Calculated properties

| Compound | Space group | Theory | Remark | Mixing enthalpy with respect to F$\bar{4}$3m CuCl and F$\bar{4}$3m AgCl [meV/atom] |
|---|---|---|---|---|
| AgCuCl$_2$ | P$\bar{4}$m2 | HSE03 | doubtful: it includes the strain energy of another functional's geometry | 7.968 |